DFT results

Within r2SCAN, Sn substituting for Ti (site 1 of 2) in HfTi3O8 (Immm) (1 in 9) is found to have a unit-cell parameter a of 6.093 Å, a unit-cell edge length b of 6.586 Å, a c of 6.629 Å, an average of the 6 shortest interatomic distances from the doping site of 2.054 Å and a ΔV/V (per-atom volumes) of 1.325 %. Within r2SCAN+D3(BJ), a Bi atom occupying a Te lattice site (site 1 of 4) in ZrGeTe4 (Cmc21) (1 out of 24) is found to have a unit-cell parameter a of 3.976 Å, a unit-cell edge length b of 16.24 Å, a c of 11.08 Å, an average of the 3 shortest interatomic distances from the doping site of 3.020 Å and a ΔV/V (per-atom volumes) of -0.538 %. Within PBE, GaBP2 (P-4m2) is found to have a unit-cell parameter a of 3.510 Å, a c of 10.33 Å, a density of 3.720 g cm⁻³, an average distance from each atom to its closest neighbor of 2.149 Å and a shortest interatomic distance of 2.059 Å. A N atom occupying a C lattice site in carborundum (Imm2) (25% N doping, +2.25% biaxial strain in the (110) plane) was studied in PBE, where its unit-cell parameter a equals 3.025 Å, its unit-cell edge length b equals 3.166 Å, its c equals 4.478 Å, its average of the 4 shortest interatomic distances from the doping site equals 1.936 Å and its ΔV/V (per-atom volumes) equals -1.734 %. Within r2SCAN, a Sn atom occupying a Ga lattice site in Sc2GaAlO6 (R3) (1 out of 4) is found to have a unit-cell parameter a of 5.155 Å, a c of 13.77 Å, an average of the 6 shortest interatomic distances from the doping site of 2.190 Å and a ΔV/V (per-atom volumes) of 2.312 %. Within PBE, HfSn2GeO8 (Cmm2) is found to have a unit-cell parameter a of 6.706 Å, a unit-cell edge length b of 6.742 Å and a c of 6.324 Å. VTa2NbO8 (Cmm2) was studied in PBE, where its unit-cell parameter a equals 6.778 Å, its unit-cell edge length b equals 6.850 Å and its c equals 6.050 Å. TiNbGe2 (Cmmm) was studied in PBEsol, where its unit-cell parameter a equals 3.599 Å, its unit-cell edge length b equals 4.693 Å, its c equals 7.595 Å, its density equals 7.407 g cm⁻³, its average distance from each atom to its closest neighbor equals 2.598 Å and its shortest interatomic distance equals 2.579 Å. Mg3SeTe2 (Immm) was studied in PBEsol, where its unit-cell parameter a equals 4.062 Å, its unit-cell edge length b equals 5.765 Å, its c equals 12.24 Å, its density equals 4.715 g cm⁻³, its average distance from each atom to its closest neighbor equals 2.817 Å and its mean interatomic distance between selenium and its 6 nearest neighbouring atoms equals 2.791 Å. Within r2SCAN, ThRu2B2 (Fddd) is found to have a unit-cell parameter a of 6.524 Å, a unit-cell edge length b of 9.022 Å and a c of 10.10 Å. Within PBE, AgZn2InSe4 (P1) is found to have a unit-cell parameter a of 4.173 Å, a unit-cell edge length b of 7.264 Å and a c of 7.310 Å. ordered In0.5Al0.5Sb (R3m) was studied in PBE, where its unit-cell parameter a equals 4.543 Å and its c equals 22.26 Å. Within PBE, HfZrTi2O8 (Pmm2) is found to have a unit-cell parameter a of 3.907 Å, a unit-cell edge length b of 3.925 Å and a c of 10.22 Å. A C atom occupying a Ge lattice site (site 1 of 6) in SnSi5Ge6 (P3m1) (1 out of 24) was studied in PBEsol, where its unit-cell parameter a equals 3.955 Å, its c equals 19.39 Å, its average of the 4 shortest interatomic distances from the doping site equals 2.042 Å and its ΔV/V (per-atom volumes) equals -2.584 %. Within PBE, rhombohedral elemental bismuth (R-3m) is found to have a unit-cell parameter a of 4.583 Å and a c of 12.16 Å. Measurements on it find a = 4.546, c = 11.862 Å (trigonal). Within PBEsol, a N atom occupying an O lattice site (next to 2 W) in RuWO5 (Amm2) (with 5% nitrogen) is found to have a unit-cell parameter a of 3.742 Å, a unit-cell edge length b of 3.893 Å, a c of 12.34 Å, an average of the 2 shortest interatomic distances from the doping site of 1.829 Å and a ΔV/V (per-atom volumes) of 0.184 %.